bilayer of α-In2Se3-type Al2Te3 (fourfold side down) on α-In2Se3-type Al2Te3 (fourfold side up) sliding from AcBbA BaAcB to AcBbA CbBaC stacking, site order: bottom to top, uppercase = anion by r²SCAN+rVV10 (remark: not checked against measurements; a change to the β form may be easier than sliding) -> sliding barrier (out of AcBbA CbBaC stacking) 17.91 meV per unit cell, sliding barrier per area (out of AcBbA CbBaC stacking) 1.239 meV/Å², sliding barrier (out of AcBbA BaAcB stacking) 16.05 meV per unit cell